When the oxygen interstitial in wurtzite AlN (charge +1, 1 unpaired electron) is calculated with r2SCAN + T-matrix (remark: not checked against measurements; the defect's scattering is probably a little low; a charged defect's resonance can depend on the cell's size; leaves out scattering by the defect's spin or reorientation), the lowest resonant phonon-scattering frequency (sharp or broad, from the scattering phase shifts) is 5.7 THz.
We ran DD-RSH-CAM on Re on Al's site in InAlP2 (P-4m2) (remark: spin-orbit coupling matters here, and is left out; less sure for a partly filled d or f shell; a charge may not be stable) and found that its transition level above valence band (+2/+1) is 0.28 eV and its transition level below conduction band (+2/+1) is 2.09 eV.
When a silicon-on-carbon antisite adjacent to a silicon-on-carbon antisite in 4H-SiC (4H polytype, charge +1, spin 1/2, on the hexagonal site of C and the hexagonal site of C, about Cs symmetry, nucleus: Si with 4 Si at 2.17 to 2.22 Å, part of the defect and with the most spin, mean of 2 alike) is calculated with DD-PBE0 on HSE06 geometries, the net spin on the atom (in its Voronoi cell) is 0.164 electrons.
We ran r2SCAN+rVV10 on one H2O molecule in MgSiO3 (amorphous) (at one cell's lowest site, centred 2.22 Å from the nearest atom of the undisturbed glass, closest contact H to O 1.68 Å, at rest) (remark: a learned potential made the glass; for the intact gas, which may also react with the glass) and found that its harmonic wavenumber of the guest with the glass held still (7th highest mode) is 390 cm-1, its harmonic wavenumber of the guest with the glass held still (8th highest mode) is 280 cm-1 and its harmonic wavenumber of the guest with the glass held still (9th highest mode) is 150 cm-1.
We ran B3LYP-D4/C-PCM on the aqueous Ta–O cleavage intermediate of TaO(OH)2-OTaO(OH)2 (cluster model for Ta2O5) with F⁻ as the attacking species (1 further explicit water, etchant at 1 mol/L, a path on which the metal first binds the new group; at this point: with the bond whole and a new group other than water on the metal) and found that its Ta-O distance (bond to the leaving group) is 1.948 Å, its Ta-F distance (new bond) is 1.980 Å and its angle between the new bond and the bond to the leaving group is 155 degrees.
When the aluminum interstitial in alpha-quartz GeO2 (in the lowest form on its migration path) is calculated with r2SCAN (remark: a rival form or path lies close; not checked against measurements), the relaxation volume (charge +3, Fermi level at the valence band top) is -1.1 Å³ and the relaxation volume (charge +3, Fermi level at the conduction band bottom) is 18.9 Å³.
We ran RPBE on r2SCAN geometries on dissolved Ga in TaSi2 (P6222) (rich limits set by the pure elements or spontaneous vacancies, ignoring other compounds) (remark: not checked against measurements) and found that its equilibrium activation energy of diffusion as an interstitial, from its most stable site (Ta-rich) is 5.24 eV and its equilibrium activation energy of diffusion as an interstitial, from its most stable site (Si-rich) is 4.57 eV.
We ran HSE06-D3(BJ)//r2SCAN+rVV10 on the ligand transfer Cl* + Htfac → tfac* + HCl (tfac = trifluoroacetylacetonate), which hands tfac to a top Cu atom (originally bonded to 3 Cl) on CuCl surface with (110) orientation (1.60 nm² cell) (remark: not checked against measurements; includes a rearrangement after desorption; the whole slab distorted, so it may not be the real surface) and found that its desorption energy of the gaseous product is -0.68 eV.
We ran rev-vdW-DF2 with HSE06 band edges on arsenic on the zinc site in cubic ZnS (with the pure elements as reservoirs) (remark: not checked against measurements) and found that its formation energy with Fermi level in mid gap is 3.06 eV and its most stable charge with Fermi level in mid gap is 1 e.
When a surface Zr atom (bonded to 6 O, and to Cl of the adsorbate; 1.6 Å below the adsorbate-free surface's top heavy atom; one of 2 alike) beside intact adsorbed BCl3 on hydroxylated monoclinic ZrO2(-111), with 4.5 bridging OH per nm² (coverage 0.75 per nm²) is calculated with PBEsol ΔSCF on r2SCAN+rVV10 geometries (remark: its lab check passed, but had no case like this; its calibration, in a metal, may not carry over; a bond of the surface opens; less sure for a transition metal in a compound), the core-level Zr 3d5/2 binding energy (from the vacuum level of the adsorbate-free surface, calibrated to one measured line) is 185.97 eV.
When the reaction CH3N(CH)CHCH* → CH3NCH* + C2H2* on Co/Si-terminated CoSi2(110) is calculated with RPBE//rev-vdW-DF2, the activation barrier from the adsorbed reactant is 1.27 eV.
We ran LDA on CaTiO3 (perovskite, 8 f.u. cell, 6 Ba in place of Ca, 6 Zr in place of Ti) (one quasi-random cell, stress-free, space group P1, pseudocubic axes a ≤ b ≤ c) (remark: not checked against measurements; the perovskite cell's tilts and polarity may come from its cation order) and found that its largest deviation of a cell angle from 90° is 0.1 degrees.
We ran r2SCAN on r2SCAN+rVV10 geometries on reacted Sn(NMe2)4 (split into C6H18N3Sn (on Ge and Si) and C2H6N (on Si)) on bare Si0.5Ge0.5(100) slab with surface dimers buckled in a p(2 × 2) pattern (coverage 0.82 per nm²) (remark: one random arrangement of the alloy; other products may be lower) and found that its shift of the vacuum level by the adsorbate (relative to the adsorbate-free surface) is -1.20 eV.
When a single Co adatom on one layer of pseudomorphic Ru on Rh(111) is calculated with PBEsol (remark: not checked against measurements; the added element's arrangement is assumed), the hopping diffusion barrier in the easiest direction is 0.295 eV.
We ran ωB97X-D3(BJ) on the transition state of the gas-phase protolysis Pt(MeCp)(CH3)2(OH) + H2O → Pt(MeCp)(CH3)(OH)2 + CH4 (singlet path) and found that its magnitude of the imaginary frequency is 1412 cm-1 and its total Hirshfeld charge on the first reactant's atoms is 0.07 e.
We ran r2SCAN ΔSCF on O on S's site next to Ti on Mo's site in 2H-MoS2 (P63/mmc) (2H polytype, at the measured lattice, charge 0, atom: Mo with 1 O at 2.05 Å and 5 S at 2.39 to 2.41 Å, 2.0 Å from the defect) (remark: such values missed their lab check, which had only other elements) and found that its core-level Mo 3d binding-energy shift (relative to the perfect crystal) is -0.04 eV, its initial-state part of the Mo 3d shift (relative to the perfect crystal) is 0.04 eV and its final-state (screening) part of the Mo 3d shift (relative to the perfect crystal) is -0.08 eV.
We ran HSE06 on r2SCAN+rVV10 geometries on monoclinic ZrO2 (P21/c) alloyed with Sn at 6.25% of the metal sites (clamped to the polar phase's (001) plane at +2% biaxial strain, in its own lowest orientation, one quasi-random Zr30Sn2O64 cell) (remark: not checked against measurements) and found that its calculated band gap (counting any defect levels) is 5.10 eV.
We ran r2SCAN on a Ga atom (bonded to 4 O; 3.07 Å from the defect) at an O vacancy holding one H (charge +1; as H on metal; the missing O was bonded to 3 Ga; nearest metals Ga at 1.9 Å, Ga at 2.1 Å, Ga at 2.4 Å, Ga at 3.4 Å and Ga at 3.6 Å) in amorphous In-Ga-O with In:Ga = 1:5 (remark: not checked against measurements; a learned potential made the glass; includes a lasting rearrangement of the glass; without the cell's charged background, about 0.2 eV higher per unit of positive charge; with the core hole its sign may differ) and found that its initial-state Ga 1s binding-energy shift (relative to its element's mean in the defect-free film) is -0.32 eV and its initial-state Ga 1s binding-energy shift (relative to the same atom without the defect) is 0.16 eV.
We ran HSE06 on r2SCAN geometries on an O atom (bonded to 2 In and 2 Zn; 2.67 Å from the defect) at an O vacancy (charge +2; the missing O was bonded to 2 Ga and 1 Zn; nearest metals Zn at 2.2 Å, In at 2.5 Å, Ga at 2.7 Å, Ga at 3.0 Å and Zn at 3.2 Å) in amorphous InGaZnO_x (In/Ga/Zn molar ratio 2/3/1) (remark: such values missed their lab check; a learned potential made the glass) and found that its quadrupole coupling C_Q of ¹⁷O is 4.05 MHz.
We ran r2SCAN ΔSCF on r2SCAN+rVV10 geometries on an I atom (in a molecule with no bond to the surface; bonded to 5 F) of intact adsorbed IF5 on α-cristobalite SiO2 (101) with silanol number α_OH = 4.9 nm⁻² (single silanols) (coverage 0.61 per nm²) (remark: its lab check passed, but had no case like this) and found that its core-level I 3d5/2 binding energy (from the vacuum level of the adsorbate-free surface, calibrated to one measured line) is 632.42 eV.
When the lithium interstitial adjacent to strontium on the hafnium site in monoclinic HfO2 (P2_1/c) (charge 0, spin 1/2, about C1 symmetry, nucleus: Sr with 7 O at 2.27 to 2.52 Å, part of the defect, 4.43 Å from the atom with the most spin) is calculated with HSE06 (remark: this charge is never the stable one), the net f spin on the atom (in its PAW sphere) is 0.001 electrons.
When interstitial O in a non-crystalline In-Ga-Zn mixed oxide (In:Ga:Zn = 4:2:3 by moles of metal) (charge -2, as an oxide ion, with O bonded to Zn at 2.02 Å, Zn at 2.03 Å, In at 2.22 Å, In at 2.26 Å) is calculated with r2SCAN (remark: a learned potential made the glass), the highest harmonic wavenumber of the defect's atoms, with the host held is 478 cm-1 and the Bader charge of that O is -1.28 e.
When vacancy-mediated silicon diffusion in AlRh (Pm-3m) (starting from Si on Rh's site and a vacancy of Rh, whose lowest pair has Si moved to Al's site) is calculated with RPBE on r2SCAN geometries (remark: not checked against measurements; a lower resting form in this method isn't counted; an upper bound; activation energies built on it missed their lab check), the migration barrier (in all three dimensions) is 2.54 eV and the top of the highest hop in which the guest moves (above the lowest guest-vacancy pair) is 0.70 eV.
We ran r2SCAN-D4/SMD//B3LYP-D4 on the aqueous cleavage of the Sn-O bond of Sn(CH3)(OH)2-OSn(OH)2CH3 (a cluster model of a tin-oxo resist) by H2O2 (keeping its O-O bond) (3 further explicit waters, etchant at 1 mol/L, a path on which the metal first binds the new group) (remark: this method missed its lab check; the change with temperature is unreliable; the metal has fewer neighbors than in many solids, so may react far more easily than its film; the metal may hold too few waters; ωB97M-V's barriers on metals are below measured ones; forms with a further bridge, which can be much lower, were left out) and found that its log10 of the Eyring rate per bond in s⁻¹ (80 °C, 1 mol/L of etchant) is 10.4.